DFT results

r²SCAN run on Nb3GaC [Cmcm], dilute Al solute (remark: it replaces Ga; with a chemical potential of -1.14 eV for the replaced atom) finished: heat of solution from its element = -0.82 eV